## gas-phase dissociative electron attachment e⁻ + AcOMe → CH3OCO + CH3⁻, parent molecule: methyl acetate
r2SCAN-D4//ωB97X-D3(BJ) results
remark: not checked against measurements
thermodynamic energy threshold E_thr at 0 K: 3.85 eV

## gas-phase dissociative electron attachment e⁻ + Nb(NMe2)4 → Nb(NMe2)3⁻ + NMe2
r2SCAN-D4//ωB97X-D3(BJ) results
remark: not checked against measurements; a ground state's spin is unsure
thermodynamic energy threshold E_thr at 0 K: 3.10 eV

## BH(PH₃)⁺ + H + 2e⁻ channel in electron ionization of gaseous BH₂(PH₃)
PBE0-D3(BJ)//ωB97X-D3(BJ) results
remark: not checked against measurements
thermodynamic energy threshold E_thr at 0 K: 11.21 eV

## reaction SiH(OH)₃(g) + e⁻ → SiH(OH)₂⁺(g) + OH(g) + 2e⁻
ωB97M-V//ωB97X-D3(BJ) results
remark: not checked against measurements
thermodynamic energy threshold E_thr at 0 K: 12.53 eV

## gas-phase ion-pair formation e⁻ + MoCpH(CO) → MoCp(CO)⁺ + H⁻ + e⁻
PBE0-D3(BJ)//ωB97X-D3(BJ) results
remark: not checked against measurements
thermodynamic energy threshold E_thr at 0 K: 8.42 eV

## the gas-phase dissociative electron attachment e⁻ + BBr3(SMe2) → BBr2(SMe2) + Br⁻
ωB97M-V//ωB97X-D3(BJ) results
remark: not checked against measurements
thermodynamic energy threshold E_thr at 0 K: 0.71 eV

## electron-induced dipolar dissociation of gaseous CFI₂ into F⁻ and CI₂⁺
PBE0-D3(BJ)//ωB97X-D3(BJ) results
remark: not checked against measurements
thermodynamic energy threshold E_thr at 0 K: 9.22 eV

## gas-phase dissociative ionization e⁻ + AlCl3(SMe2) → AlCl3 + Me2S⁺ + 2 e⁻
CCSD(T)//ωB97X-D3(BJ) results
remark: not checked against measurements
thermodynamic energy threshold E_thr at 0 K: 9.89 eV

## ion-pair process e⁻ + SnCl₃(NiPr₂)(g) → SnCl₃⁻(g) + NiPr₂⁺(g, rearranged) + e⁻
ωB97M-V//ωB97X-D3(BJ) results
remark: not checked against measurements
thermodynamic energy threshold E_thr at 0 K: 3.55 eV

## the gas-phase ion-pair formation e⁻ + ScI → Sc⁺ + I⁻ + e⁻
CCSD(T)//ωB97X-D3(BJ) results
remark: not checked against measurements; a ground state's spin is unsure
thermodynamic energy threshold E_thr at 0 K: 6.47 eV

## the gas-phase ion-pair formation e⁻ + AuCl(C2H4) → AuCl⁻ + C2H4⁺ + e⁻
CCSD(T)//ωB97X-D3(BJ) results
remark: not checked against measurements
thermodynamic energy threshold E_thr at 0 K: 10.39 eV

## gas-phase dissociative ionization e⁻ + Hf(NMe2)2(NEtMe) → Hf(NMe2)(NEtMe)⁺ (rearranged) + NMe2 + 2 e⁻
ωB97M-V//ωB97X-D3(BJ) results
remark: not checked against measurements
thermodynamic energy threshold E_thr at 0 K: 9.30 eV

## gas-phase dissociative ionization e⁻ + ZnH(OtBu) → ZnH + OtBu⁺ (rearranged) + 2 e⁻
ωB97M-V//ωB97X-D3(BJ) results
remark: not checked against measurements; unsure, as CCSD(T) disagrees
thermodynamic energy threshold E_thr at 0 K: 9.63 eV

## the gas-phase dissociative electron attachment e⁻ + SiHMe2Cl → SiHMe2 + Cl⁻
B2GP-PLYP-D3(BJ)//ωB97X-D3(BJ) results
remark: not checked against measurements
thermodynamic energy threshold E_thr at 0 K: 1.37 eV

## dissociative electron capture by gaseous SbHBr₂ to give SbHBr + Br⁻
r2SCAN-D4//ωB97X-D3(BJ) results
remark: not checked against measurements
thermodynamic energy threshold E_thr at 0 K: -0.57 eV

## gas-phase dissociative ionization e⁻ + ZnCl2(NMe3) → ZnCl(NMe3) + Cl⁺ + 2 e⁻
ωB97M-V//ωB97X-D3(BJ) results
remark: not checked against measurements
thermodynamic energy threshold E_thr at 0 K: 17.69 eV